| Crystal | Symmetry | System | Functional | Remark | Result |
|---|---|---|---|---|---|
| Al₄Co₅Mn | P4/mmm | - | vdW-DF2 | - | electronic DOS in a window of about ±0.4 eV centered on the Fermi energy 0.547 states/eV per atom; spin polarisation near the Fermi level 39.90 %; highest spin magnetic moment among all atomic sites 2.800 μB |
| InIr₂Mg | Fm-3m | (110) face, 11.1 Å thick layer | DFT-r2SCAN | - | specific surface energy 1.82 J m⁻² |
| ScCo6Ge6 | P6/mmm | (10-11) surface, 7.5 Å film | r2SCAN+rVV10 | doubtful: it includes the strain energy of another functional's geometry | specific surface energy 1.97 J m⁻² |
| Ga₂In₂La₃ | C2/m | (010) face, 6.2 Å thick layer | DFT-r2SCAN | - | electronic DOS in a window of about ±0.2 eV centered on the Fermi energy 0.830 states/eV per atom |
| Mg3Sc4Al | P4/mmm | - | rSCAN | - | electronic DOS in a window of about ±0.4 eV centered on the Fermi energy 0.841 states/eV per atom |
| Al₂CIn | P6₃/mmc | (10-10) face, 10.8 Å thick layer | HISS | - | computed E_g 0.00 eV |
| Ac4SiGeI4 | P2/m | - | TASK | - | computed E_g 1.14 eV |
| hcp cobalt | P6₃/mmc | Ti_Co defect, 1 of 36 replaced | DFT-PBEsol | doubtful | electronic DOS in a window of about ±0.4 eV centered on the Fermi energy 1.003 states/eV per atom; spin polarisation near the Fermi level -44.31 %; net spin magnetization integrated over the cell 52.9 μB; highest spin magnetic moment among all atomic sites 1.668 μB |